B₂CS (space group I4̄2d, tetragonal)
functional: RPA@r²SCAN
formation energy: -0.33 eV per atom

Sc3Sb2S (space group Immm)
functional: TPSS
remark: doubtful: it includes the strain energy of another functional's geometry
formation energy: -1.28 eV per atom

Ti-Fe compound Ti₃Fe (space group Immm, orthorhombic)
functional: MACE-MPA-0 (machine-learned potential)
formation energy: -0.19 eV per atom

CaAsPN₄ (space group Cc, monoclinic)
functional: PBEsol
formation energy: -0.50 eV per atom

strontium copper nitride Sr₄Cu₂N (space group I4/mmm, tetragonal)
functional: HSE06
remark: doubtful: it includes the strain energy of another functional's geometry
formation energy: -0.13 eV per atom

RbH2I (space group Pmmn)
functional: PBEsol
formation energy: -0.80 eV per atom

hafnium copper phosphide HfCuP (space group P6̄m2, hexagonal)
functional: WC
formation energy: -0.81 eV per atom

W-Ir compound WIr₅ (space group Cmmm, orthorhombic)
functional: optB86b-vdW
formation energy: -0.22 eV per atom